DFT results

Formula & Symmetry & Functional & Remark & D_calc [g/cm3] & experimental value \\
\hline
Ni6Pt5Ga & Immm & r²SCAN & - & 14.9 & - \\
SnIn2Te4 & I-4 & r2SCAN+rVV10 & elastically unstable & 5.77 & - \\
Tc4Si7 & P-4c2 & r²SCAN & - & 6.58 & TcSi1.750 (alloy, P-4c2): density 6.605 g/cm³ (X-ray) \\
Ti12CoAl3 & P4/mmm & r²SCAN & - & 4.57 & - \\
AuCoF5 & C2/c & r2SCAN+U & elastically unstable & 5.91 & - \\
MnAgF5 & C2/c & r2SCAN+U & - & 4.38 & - \\
Pd6Sc2B & Fm-3m & r²SCAN & elastically unstable & 9.11 & - \\
Zn2InGa6 & P4/mmm & r²SCAN & - & 6.68 & - \\